compound	system	method	remark	result
S on N's site with added H near the interface of Al2O3 on GaN(0001)	4.1 Å inside GaN from interface 1, Al2O3/GaN on the (0001) Ga face	r²SCAN	one site in one model; its depth differs with its charge; not checked against measurements	binding energy with respect to free atomic hydrogen (positive if favorable) for a Fermi level at the GaN valence band edge 3.02 eV; Eb vs. free H atom (EF = Ev + Eg/2 in GaN, > 0 if bound) 1.84 eV
oxygen-vacancy–hydrogen complex near the interface of an amorphous La2O3 film on amorphous SiO2	3.1 Å from interface 1 on the amorphous La2O3 side	HSE06	one site in one model; not checked against measurements	energy gain on capture of a free H atom (positive if bound) without change of the charge state +1 3.42 eV; energy gain on capture of a free H atom (positive if bound) without change of the charge state 0 3.42 eV
As vacancy plus H close to the interface between Al2O3 and the cation-terminated (001) face of In0.5Ga0.5As	2.0 Å deep in In0.5Ga0.5As, from interface 1 at its cation-terminated top (001) face bordering Al2O3	HSE06	one site in one model; includes a wider rearrangement of the stack; the passivant doesn't stay bonded at the defect; its depth differs with its charge; not checked against measurements	energy gain on capture of a free H atom (positive if bound) without change of the charge state +1 1.79 eV; binding energy with respect to free atomic hydrogen (positive if favorable) for a Fermi level at the In0.5Ga0.5As valence band edge 2.27 eV
Ga dangling bond with N_3 back-bonding and an added H, near the SiO2/Al0.25Ga0.75N interface on the polar faces	0.6 Å from interface 1 on the Al0.25Ga0.75N side, metal-face Al0.25Ga0.75N(0001) in contact with SiO2	HSE06	one site in one model; a lower structure may be missing; a form with H as a separate proton is probably lower; not checked against measurements	energy gain on capture of a free H atom (positive if bound) without change of the charge state 0 3.33 eV; binding energy with respect to free atomic hydrogen (positive if favorable) for a Fermi level at the Al0.25Ga0.75N valence band edge 0.25 eV
a Si vacancy with added H near the interface of Si2N2O on Si(001)	3.5 Å into the Si from interface 1	HISS	one site in one model; a broken-symmetry spin state; not checked against measurements	energy gain on capture of a free H atom (positive if bound) without change of the charge state +1 3.32 eV; energy gain on capture of a free H atom (positive if bound) without change of the charge state 0 3.38 eV; binding energy Eb with respect to a free H atom (EF at the Si VBM, Eb > 0 if bound) 3.32 eV; E_bind (isolated H atom reference, EF = EV + Eg/2 of Si, > 0 if bound) 3.38 eV
O vacancy with added H near the Al2O3/In-terminated InAs(001) interface	0.4 Å into the amorphous Al2O3 from interface 1, the upper cation-terminated (001) face of InAs against Al2O3	HISS	one site in one model; includes a wider rearrangement of the stack; a lower structure may be missing; not checked against measurements	energy released on binding a free H atom with the Fermi level at the bottom of the InAs conduction band 2.48 eV
C on O's site with added H near the interface of amorphous SiO2 on β-Ga2O3(-201)	3.2 Å from interface 1 on the β-Ga2O3 side	HISS	one site in one model; includes a wider rearrangement of the stack; an unsure charge correction; not checked against measurements	energy gain on capture of a free H atom (positive if bound) without change of the charge state +4 0.69 eV
C on O's site with added H near the interface of amorphous Al2O3 on bixbyite In2O3(001)	2.5 Å into the bixbyite In2O3 from interface 1	HISS	one site in one model; includes a wider rearrangement of the stack; not checked against measurements	energy gain on capture of a free H atom (positive if bound) without change of the charge state +2 1.20 eV; H binding energy relative to the gas-phase atom (positive when bound, electron chemical potential at the CBM of bixbyite In2O3) 2.62 eV